Formula  Functional  Exfoliation energy by the RPA [meV/Å²]
chalcostibite CuSbS₂  the RPA on parting layers (on PBEsol's orbitals, with r²SCAN+D4's spacing and relaxation)  49.3